Li$_{4}$PH(001) (No. 88), 6.0 Å slab / PBEsol / conduction band minimum below the vacuum level: 1.9 eV
GeGa2Te4 (R3m), sheet, 2 layers / rVV10 / average nearest-neighbor distance: 2.833 Å / vertical distance between the top and bottom atoms: 24.04 Å / avg. interlayer spacing: 13.57 Å
ilmenite-type MgSnO3 (R-3), (11-20) surface, 5.2 Å film / rigid-ion Morse (force field) / surface energy γ: 1.8 J/m²
Ga2SeS (P-3m1), sheet, 4 layers / r2SCAN+rVV10 / VBM depth below vacuum: 5.6 eV
wurtzite GaSb (P63mc), (10-10) surface, 14.9 Å film / LDA / VBM depth below vacuum: 4.5 eV [experiment: GaSb (F-43m): ionisation energy 4.71 eV (photothreshold)]
TiSnSSe3 (Pm), sheet, 2 layers / LDA / N(E) within ~0.2 eV of E$_{F}$: 0.226 states/eV per atom
FeNiB2 (Pmn21), (010) surface, 10.2 Å film / LDA (remark: doubtful: it includes the strain energy of another functional's geometry) / surface energy γ: 3.0 J/m²
Pb$_{6}$S$_{5}$Se (No. 10) / PBE / unit-cell parameter a: 7.396 Å / b-axis length: 4.270 Å / unit-cell parameter c: 10.46 Å / theoretical density: 7.451 g/cm³ / average nearest-neighbor distance: 3.006 Å / angle between the a and c axes of the conventional cell: 90.00 deg
NiAg (No. 123) / PBE (remark: doubtful: it includes the strain energy of another functional's geometry) / ΔH$_{mix}$ from the Fm$\bar{3}$m end members Ni and Ag: 297.3 meV atom⁻¹
HfCd, (110) surface slab, slab thickness ca. 9 Å, Miller indices {100} in the underlying cubic lattice, Tl substitution at the outermost Cd positions / PBEsol / calculated E$_{g}$: 0.0 eV
ordered Hf$_{0.25}$Zr$_{0.5}$Ti$_{0.25}$O$_{2}$ (No. 82) / GLLB-SC / calculated E$_{g}$: 5.7 eV
C2/c ferrous metasilicate clinopyroxene / LDA / largest atomic spin magnetic moment: 3.688 μ_B
ordered Sn$_{0.25}$Ge$_{0.5}$Si$_{1.25}$C (No. 6) / PBE / E$_{f}$: 0.6 eV/atom
boron nitride (No. 187), ultrathin sheet, layer count 4 / PBE0 (remark: doubtful) / conduction band minimum below the vacuum level: 0.6 eV [experiment: BN (cubic, F-43m): electron affinity -0.3 eV]
ordered In$_{0.5}$Ga$_{0.5}$P (No. 31) / rSCAN / calculated E$_{g}$: 1.5 eV [experiment: In0.5Ga0.5P (phase not stated): band gap 1.83 eV (p-type)]
cesium manganese iodide (No. 194), substitutional strontium impurity at the cesium site (Sr$_{Cs}$), 1-in-6 replacement / PBE (remark: doubtful) / total spin magnetic moment of the cell: 0.135 μ_B / largest atomic spin magnetic moment: 4.241 μ_B
zinc-blende gallium phosphide / PET-MAD-S 1.6 (machine-learned potential) / bulk modulus: 78 GPa [experiment: bulk modulus 89 GPa (cubic)]
Pt$_{4}$O$_{4}$SeS$_{3}$ (No. 156) / rVV10 / stiffness matrix element C33: 70.76 GPa / stiffness matrix element C44: 31.40 GPa / highest zone-center phonon frequency of the computed cell: 416.8 cm⁻¹ / mixing energy relative to PtOSe and PtOS in the P3m1 structure: 0.308 meV atom⁻¹
N-phase sodium niobate / SevenNet-0 (machine-learned potential) / E$_{f}$: -2.5 eV/atom [experiment: NaNbO3 (Pbcm): formation enthalpy -1315.9 kJ/mol (298 K)]
Ta$_{2}$NbN$_{3}$(10$\bar{1}$0) (No. 190), 9.0 Å slab / PBEsol / WF: 4.6 eV
ordered Cd$_{0.2}$Zn$_{0.8}$Se(100) (No. 119), 8.1 Å slab / PBEsol / VBM depth below vacuum: 5.6 eV
HfZr$_{2}$N$_{3}$ (No. 164) / PBEsol / atomic volume: 12 A^3/atom
CoPd$_{2}$Ni(110) (No. 47), 6.4 Å slab / LDA (remark: doubtful: the cells may differ in a second way, such as a distortion that only some of them made, so their differences needn't come from the stated change) / magnetic moment: 0.8 μB per atom
Zr$_{3}$Ti$_{2}$Si$_{3}$ (No. 193), substitutional hafnium impurity at the zirconium site (Hf$_{Zr}$), 1-in-12 replacement / PBE / N(E) within ~0.4 eV of E$_{F}$: 0.602 states/eV per atom
C49 TiSi2 (Cmcm), neutral Si vacancy (8-fold site), 30-atom cell / PBEsol / N(E) within ~0.4 eV of E$_{F}$: 0.329 states/eV per atom
ordered Hf$_{0.5}$Zr$_{0.5}$NI (No. 160), ultrathin sheet, layer count 3 / PBE+D3(BJ) (remark: doubtful) / VBM depth below vacuum: 4.8 eV
ScHO$_{2}$ (No. 36) / PET-OMat-S+D3(BJ) (machine-learned potential) / atomic volume: 11 A^3/atom
ordered Sc$_{0.5}$In$_{0.5}$N(001) (No. 141), 9.1 Å slab / LDA / surface energy γ: 1.2 J/m²
tetragonal barium peroxide, substitutional sodium impurity at the barium site (Na$_{Ba}$), 1-in-8 replacement / PBE0 (remark: doubtful) / total spin magnetic moment of the cell: 0.000 μ_B / largest atomic spin magnetic moment: 0.002 μ_B
ordered Zn$_{0.25}$Cd$_{0.75}$S (No. 215), neutral zinc vacancy defect (Vac$_{Zn}$), 32-atom cell, μ$_{i}$ = μ$_{i}$(pure element) / MACE-MPA-0 (machine-learned potential) / formation enthalpy: 2.8 eV
4H-zinc selenide(10$\bar{1}$0) (No. 186), 10.3 Å slab / HSE06@PBE / calculated E$_{g}$: 2.4 eV [experiment: bulk ZnSe (F-43m): band gap 2.67 eV (300 K, direct)]
ZrSiSe (P4/nmm), (100) surface, 12.6 Å film / WC / WF: 4.6 eV